Calculated properties

When tetragonal Ti₂Mn₂VNiAl₂ (space group No. 115) is calculated with DFT-r2SCAN, the V/N is 14.1 Å^3/atom.
We ran DFT-HSE06 on orthorhombic Pb₃MgS₄ (space group No. 65) and found that its V/N is 24.4 Å^3/atom.
We ran DFT (LDA) on trigonal Tl₂Se (space group No. 164) (remark: doubtful: it relaxed to a cell whose proportions differ from the given one's by over 8%) and found that its V/N is 29.5 Å^3/atom.
When triclinic C₆H₁₂N₂PdS₄ (space group No. 2) (at 1.5 GPa) is calculated with HSE06+D3, the V/N is 10.3 Å^3/atom.
When tetragonal Ir₄MgZnAl₂ (space group No. 139) is calculated with PET-MAD-S 1.6 (machine-learned potential), the V/N is 13.6 Å^3/atom.
When monoclinic Ta₂Mo₉ (space group No. 12) is calculated with EAM (force field), the V/N is 16.0 Å^3/atom.
When monoclinic TaPd₆Ni₂ (space group No. 12) is calculated with DFT-r2SCAN, the V/N is 14.2 Å^3/atom.
When rhombohedral MgHg₃S₄ (space group No. 160) (+1% uniaxial strain along [1-100]) is calculated with DFT-HSE06, the V/N is 25.3 Å^3/atom.
We ran DFT-HSE06 on BeHg3S4 (space group R3m) and found that its V/N is 23.0 Å^3/atom.
When monoclinic AuSb (space group No. 11) is calculated with optPBE-vdW, the V/N is 23.7 Å^3/atom.
When tetradymite-type Bi2Te2Se (space group R-3m) is calculated with rVV10, the V/N is 34.0 Å^3/atom.
We ran DFT-PBEsol on rhombohedral GaB₄As₃P₂ (space group No. 160) and found that its V/N is 14.3 Å^3/atom.
We ran DFT-r2SCAN on orthorhombic Pt₂Al (space group No. 62) (-1.2% biaxial strain in the (010) plane) and found that its V/N is 14.4 Å^3/atom.
We ran rVV10 on trigonal SnZrMoSe₆ (space group No. 156) and found that its V/N is 24.7 Å^3/atom.
When tetragonal CdCoSe₂ (space group No. 115) is calculated with DFT (LDA) (remark: not the ground state), the V/N is 21.6 Å^3/atom.
We ran DFT-PBEsol on rhombohedral Sn₂HgZn₂Se₅ (space group No. 160) and found that its V/N is 28.0 Å^3/atom.
When Sr2ZrBiO6 (space group P21/c) (+1.5% uniaxial strain along [010]) is calculated with DFT-PBEsol, the V/N is 14.7 Å^3/atom.
We ran DFT-PBEsol on MoAu3Te4 (space group P-43m) and found that its V/N is 28.1 Å^3/atom.
We ran PET-OMat-S+D3(BJ) (machine-learned potential) on C6H4ClNO (space group P21) (at 1.5 GPa) (remark: doubtful: it relaxed to a cell whose proportions differ from the given one's by over 8%) and found that its V/N is 10.0 Å^3/atom.
When orthorhombic Mg₂ZrCu (space group No. 63) is calculated with SevenNet-l3i5 (machine-learned potential), the V/N is 19.2 Å^3/atom.
We ran DFT-PBEsol on rhombohedral Ga₇NP₃As₃ (space group No. 160) and found that its V/N is 19.9 Å^3/atom.
We ran PET-MAD-S 1.6 (machine-learned potential) on trigonal CsCdBiBr₆ (space group No. 163) and found that its V/N is 41.7 Å^3/atom.
When orthorhombic RbKC₂O₂ (space group No. 63) (+3% uniaxial strain along [010]) is calculated with DFT-r2SCAN, the V/N is 17.8 Å^3/atom.
When orthorhombic TiGe₃ (space group No. 63) is calculated with MACE-MPA-0 (machine-learned potential), the V/N is 16.8 Å^3/atom.